| formula | space group | case | theory | result |
|---|---|---|---|---|
| UNi5 | F-43m | +3% biaxial strain in the (001) plane | GAM | lowest zone-center optical phonon frequency (negative if imaginary) 98.55 cm^-1 |
| Mo3NP | Cmcm, No. 63 | - | r2SCAN | electronic density of states near the Fermi level (within about 0.2 eV) 0.742 states/eV per atom |